First-principles data

compound	space group	system	method	result
Ti3TaWC5	R3m	neutral Ti antisite on the Ta site, 40-atom simulation cell	SOGGA11	D(E) averaged from about 0.4 eV below to about 0.4 eV above EF 0.294 states/eV per atom
Co2PtPd	P4/mmm	(110) surface, d_slab = 5.6 Å	GGA-PBEsol	D(E) averaged from about 0.2 eV below to about 0.2 eV above EF 1.624 states/eV per atom; spin polarization near the Fermi level -77.06 %; largest atomic spin magnetic moment 2.103 μ_B
Pd6InSb	P4/mmm	neutral missing Sb atom, 32-atom supercell, elemental reference states	GGA-PBEsol	formation energy 3.8 eV
K2PtH4	P4_2/mnm	(100) surface, d_slab = 11.1 Å	MS2	ionisation energy 4.7 eV